Computed values

With PBE, we obtain for the (111) surface of L12 AuPd3 in Pm-3m (6.8 Å film) a DOS within ~0.2 eV of E_F of 1.552 states/eV per atom.
With rev-vdW-DF2, we obtain for tetragonal Fe₂AsI in P4mm a DOS within ~0.2 eV of E_F of 0.615 states/eV per atom, an average Fermi velocity of 2.921 10⁵ m/s, a spin polarization near E_F of -9.68 % and a maximum spin magnetic moment on a single atom of 2.243 μB.
Calculations on cubic NbMo intermetallic in Pm-3m with PBEsol yield a DOS within ~0.2 eV of E_F of 0.583 states/eV per atom and an average Fermi velocity of 8.414 10⁵ m/s.
Calculations on a (11-20)-oriented surface of hexagonal ordered Zr₀.₅Ti₀.₅N in P-6m2 (film 9.2 angstroms in thickness) with PBE yield a DOS within ~0.2 eV of E_F of 0.520 states/eV per atom.
With LDA, we obtain for a (100)-oriented surface of orthorhombic Pd₂InAs (palladium indium arsenide) in Pmn2₁ (film 7.1 angstroms in thickness) a DOS within ~0.2 eV of E_F of 0.442 states/eV per atom.
With LDA (VWN), we obtain for Mg3Cd in P63/mmc a DOS within ~0.2 eV of E_F of 0.340 states/eV per atom.
With PBEsol, we obtain for the (11-20) surface of HfZrCN in R3m (4.9 Å film) a DOS within ~0.2 eV of E_F of 0.424 states/eV per atom.
Calculations on a (110)-oriented surface of tetragonal Fe₂CoAl intermetallic in P4/mmm (film 7.7 angstroms in thickness) with PBE yield a DOS within ~0.2 eV of E_F of 0.999 states/eV per atom, a spin polarization near E_F of -55.16 % and a maximum spin magnetic moment on a single atom of 2.483 μB.
Calculations on a (110)-oriented surface of CsCl-type cobalt monoaluminide (film 8.0 angstroms in thickness) with PW91 yield a DOS within ~0.2 eV of E_F of 0.701 states/eV per atom.
With PBE, we obtain for NiAs-type vanadium monophosphide a DOS within ~0.2 eV of E_F of 0.650 states/eV per atom and an average Fermi velocity of 2.335 10⁵ m/s.
Calculations on a (10-10) film of Nb2C (about 8 Å thick) with PBEsol yield a DOS within ~0.2 eV of E_F of 0.872 states/eV per atom.
Calculations on NaCl-type lanthanum monophosphide with LDA+SOC (remark: doubtful) yield a DOS within ~0.2 eV of E_F of 0.115 states/eV per atom.